According to SG4, a neutral Ca-on-Al antisite (site 2 of 4) in BaCa3Al8 (P3m1) (36-atom cell) has an average DOS within approximately ±0.4 eV of the Fermi level of 0.512 states/eV per atom.

At the HISS level, a (100)-oriented Al3CoRu2 surface (P4/nmm) (10.4 Å film) shows a computed band-gap energy of 0.00 eV.

At the r2SCAN meta-GGA level, a (10-10)-oriented Bi2ZnO6 surface (P-31m) (9.5 Å film) shows a surface energy of 1.55 J/m2.

At the r2SCAN meta-GGA level, a Se_Ga center in Ga2ZnO4 spinel (1 in 8) shows an energy of substitution of 6.89 eV.

According to HLE17, a (110) film of RhPt4 (about 9 Å thick ({210} on the underlying cubic axes), with Co for the outermost Pt) has an average DOS within approximately ±0.2 eV of the Fermi level of 0.998 states/eV per atom, a spin polarization near the Fermi level of -38.01 % and a maximum site-projected spin moment of 2.171 μB.

According to DFT-LDA, a neutral Te vacancy (site 2 of 2) in a sheet of Mo2SSeTe2 (36-atom cell) (remark: doubtful) has an ionisation energy of 5.34 eV.

At the HSE06 hybrid DFT level, a (11-20)-oriented PtLaSbO6 surface (P312) (10.5 Å film) shows a computed smallest direct gap of 2.407 eV.

At the r2SCAN meta-GGA level, a Na_V center in orthorhombic VCaO3 (1 in 8) shows a unit-cell parameter a of 5.399 Å, a b-axis lattice constant of 7.596 Å, a unit-cell edge length c of 5.321 Å, a ⟨d⟩ from the doped site to its 6 NNs of 2.168 Å and a relative change in mean atomic volume of 3.240 %.